Computed values

Y2Ba2O5 in No. 12, keeping the Ba2Sc2O5 lattice | SCAN | theoretical electronic band gap: 4.06 eV
ZrSc2Cd in No. 123 | DFT (PBEsol) | DOS within ~0.2 eV of EF: 1.050 states/eV per atom | mean magnitude of the group velocity on the Fermi surface: 2.412 10⁵ m/s
MoMn2N in No. 160, under biaxial strain of +1% in the (11-20) plane | DFT (PBEsol) | magnetic moment per atom: 0.36 μ_B/atom
OsMnSi2 in No. 4 | r2SCAN meta-GGA | E_f: -0.39 eV/atom